Simulation summary

According to hybrid DFT (HSE06), MnPaTiO6 (C2/c) has a magnitude of the largest Mn magnetic moment within atomic spheres of 3.39 Bohr magnetons. According to DFT (r2SCAN), SrMg₅Ga₂ (Immm, no. 71) has a theoretical E_gap of 0.00 eV. According to DFT (r2SCAN), Ca₂SnO₄ (calcium orthostannate) (Cmce, no. 64) has a theoretical E_gap of 3.85 eV. Experiment gives Ca2SnO4 (Pbam) a band gap of 5.05 eV. According to DFT (r2SCAN), cubic perovskite rubidium calcium fluoride has a dE_g/dP of 102 meV/GPa, a theoretical dE_g/d ln V of -5.59 eV, a theoretical direct band gap deformation potential ∂E_g,dir/∂ln V of -5.05 eV and a bulk modulus (K) of 55.1 GPa. In the lab, it shows a bulk modulus of 50.33 GPa (perovskite, 298 K, adiabatic, ultrasonic pulse). According to DFT (r2SCAN), KVO₂(HPO₄) (Pbca, no. 61) has an electron effective mass for density of states calculations of 14 m_0, an effective conduction band density of states (300 K) of 1.4e+21 cm⁻³, an energy separation to the next conduction band of 0.00 eV, an effective mass of holes of 9.6 m_0, a m_dh* of 9.8 m_0 and an effective density of states in the valence band at 300 K of 7.7e+20 cm⁻³. At the DFT (r2SCAN) level, K3Sc2InO6 (C2/m) shows a hole band mass in a direction inclined at 2° to [100] of 2.9 m_0, a hole effective mass along the b axis of 3.2 m_0 and an effective hole mass along a direction tilted 2° from the normal to the a–b plane of 9.0 m_0. At the r²SCAN+U level, Li₂TlCrF₈ (Cmmm, no. 65) shows an average electron effective mass of 0.83 m_0. According to DFT (r2SCAN), ScFe2RuC (P4/mmm) has a formation energy per atom of -0.15 eV atom⁻¹.